First-principles data

- ordered Sc0.8In0.2N (space group C2/m, monoclinic): PBE mean electron effective mass 0.41 electron masses
- WZrSi2, (010) film, about 10 Å thick (on the ordered crystal's own axes): PBE work function 3.48 eV
- cobalt disulfide (CoS2) (space group Pa-3, cubic), (0 0 1) surface, thickness t = 5.4 Å: PBE (remark: doubtful: it includes the strain energy of another functional's geometry) surface energy 0.58 J/m²
- gallium selenide (GaSe), freestanding sheet: PBEsol mean electron effective mass 0.15 electron masses
- Ca3As2O8 (space group R-3m): PBEsol highest zone-centre vibration of the computed cell 894.7 cm⁻¹
- aluminum arsenide (AlAs), (1 1 0) surface, thickness t = 10.1 Å: PBEsol calculated smallest direct gap 1.220 eV [lab value: bulk AlAs (zinc blende, F-43m): smallest direct gap = 3.03 eV (300 K)]
- ordered In0.5Ga0.5Se0.75Te0.25 (space group P3m1, trigonal), neutral Te interstitial, 32-atom host supercell: PBE+D3(BJ) largest shift of a host atom 3.209 Å
- ordered Sc0.6Al0.4N (space group C2/m, monoclinic): r2SCAN lattice constant a 10.19 Å, lattice constant b 3.080 Å, lattice constant c 7.528 Å, density 4.190 g/cm³, mean distance to the nearest neighbour 2.098 Å, β of the conventional cell 119.7 °